First-principles data

In4AlN5 in R3m by HSE06 hybrid DFT → calculated smallest direct gap 0.982 eV
Au in Fm-3m by HSE06 hybrid DFT → density of states within about 0.2 eV of the Fermi level 0.236 states/eV per atom, mean Fermi velocity 16.27 10⁵ m/s
GaIr3 in Cmmm by rVV10 → calculated band gap 0.0 eV
LiMgCuSn in F-43m by HSE06 hybrid DFT → calculated band gap 0.0 eV
SnGe3C2 in P3m1 by DFT-LDA → volume 17 Å³ per atom
C2Hf3N2Nb in P-6m2 by vdW-DF-cx → density of states within about 0.2 eV of the Fermi level 0.238 states/eV per atom
C2MoV2 in R-3m, using the ZrV2C2 cell parameters by HSE06 hybrid DFT → density of states within about 0.2 eV of the Fermi level 0.605 states/eV per atom
CdCsLiTe2 in I-4m2 by GGA-PBEsol → elastic Debye temperature 160.5 K